{"formula": "AlRbO2", "sg": "#227", "xc": "r2SCAN", "electron effective mass [m0]": 0.40}
{"formula": "wurtzite AlN", "xc": "r2SCAN+D3(BJ)", "electron effective mass [m0]": 0.31}
{"formula": "RbCl", "sg": "Pm-3m", "case": "+0.5% biaxial strain in the (110) plane", "xc": "PBEsol", "electron effective mass [m0]": 0.36, "experiment": "unstrained RbCl (Fm-3m): electron mass 1.038 m_e (polaron mass, cyclotron resonance)"}
{"formula": "GeMoP2F4", "sg": "#38", "xc": "PBE+D3(BJ)", "electron effective mass [m0]": 1.71}
{"formula": "Zn4CdS5", "sg": "#160", "xc": "PBEsol", "electron effective mass [m0]": 0.16}
{"formula": "Zn2Cd2S3Se", "sg": "#160", "case": "+3% uniaxial strain along [0001]", "xc": "PBEsol", "remark": "doubtful: the gap is so narrow that the bands may be inverted", "electron effective mass [m0]": 0.08}
{"formula": "Al2Sc4GaN7", "sg": "#107", "case": "+2.25% biaxial strain in the (110) plane", "xc": "LAK", "electron effective mass [m0]": 0.33}
{"formula": "ScCu2InO4", "sg": "C2/m", "xc": "PBEsol", "electron effective mass [m0]": 0.52}
{"formula": "Bi2ScSbTe6", "case": "sheet", "xc": "PBE", "remark": "doubtful", "electron effective mass [m0]": 0.24}
{"formula": "CsPbBr3", "sg": "Pm-3m", "case": "on the lattice of CsPbI3", "xc": "r2SCAN", "electron effective mass [m0]": 0.30}
{"formula": "Pb6Se5Te", "sg": "#187", "xc": "PBEsol", "electron effective mass [m0]": 0.21}
{"formula": "Sn3GeO8", "sg": "#71", "xc": "PBEsol", "electron effective mass [m0]": 0.18}